{"compound": "SnSi3C4", "space_group": "#156", "system": "(0001) in-plane biaxial strain of +2.25%, no out-of-plane cell relaxation", "method": "GW (G0W0 from PBEsol)", "calculated bandgap [eV]": 1.95}
{"compound": "InBr", "system": "nanosheet", "method": "HSE06", "calculated bandgap [eV]": 3.09}
{"compound": "CoNiBr4", "system": "nanosheet", "method": "HSE06", "calculated bandgap [eV]": 2.84}
{"compound": "Ga3AlP3Sb", "space_group": "#156", "system": "at the lattice parameters of Ga3AlAs3Sb", "method": "HSE06", "remark": "doubtful: the step to a band edge, which was taken from another method's bands, may not hold here", "calculated bandgap [eV]": 0.00}